Calculated properties

In7GaP5Sb3 in R3m, -0.75% biaxial strain in the (0001) plane / DFT-HSE06 / volume 27.9 Å³/atom
C₁₄H₁₄I₂N₂OZn in P-1, triclinic / r2SCAN+D3(BJ) (remark: doubtful) / mean electron mass 6.30 m_e
CaMgCd2Al2 in P-3m1 / DFT-r2SCAN / density 4.247 g/cm³ / mean distance to the nearest neighbour 2.863 Å / lattice constant a 4.652 Å / lattice constant c 7.161 Å / mean distance from the Cd site to its 3 nearest neighbours 2.686 Å
RuCo3NiAg3 in P1, P1 order with 47% unlike pairs / DFT-r2SCAN / net moment 1.04 μB/atom
Cu₂As₂O₂SSe in P4mm, tetragonal / r2SCAN+D4 (remark: doubtful: it includes the strain energy of another functional's geometry) / energy of formation -0.41 eV/atom
In₃Al₂P₄As in R3m, rhombohedral / SevenNet-0 (machine-learned potential) / elastic constant C44 19.57 GPa / Poisson's ratio (Hill average) 0.320 / Vickers hardness (empirical estimate) 3.723 GPa / longitudinal speed of sound in a polycrystal 4.815 km/s / transverse speed of sound in a polycrystal 2.476 km/s / elastic Debye temperature 283.6 K
BaRuAs in P4/nmm / r2SCAN+D3(BJ) / bulk modulus 34 GPa
Rh3Pb2S2 in R-3m / DFT-r2SCAN / lattice constant a 5.749 Å / lattice constant c 13.95 Å / density 9.822 g/cm³ / mean distance to the nearest neighbour 2.473 Å / shortest distance from Rh to its first shell of neighbours 2.316 Å / longest distance from Rh to its first shell of neighbours 2.316 Å; vs lab value: a = 5.73 Å (rhodplumsite), density = 10.01 g/cm³ (rhombohedral, directly measured)